We ran r2SCAN+rVV10 on a Cl atom (bonded to Si) of intact adsorbed SiH2Cl2 on a-Al₂O₃ (7.2 F/nm²) (surface coverage 0.90 nm⁻²) (remark: one small patch, and a learned potential made the glass; the surface is metastable, as it has a lower form) and found that its bond distance R(Cl–Si) is 2.03 angstrom and its Δz above the uppermost heavy atom of the adsorbate-free surface is 3.0 angstrom.

When the gas-phase electron-impact dissociative ionization e + SiHFBrI → SiHBrI⁺ + F + 2e is calculated with B2GP-PLYP-D3(BJ)//ωB97X-D3(BJ) (remark: not checked against measurements), the Eth (thermochemical, 0 K) is 13.78 eV.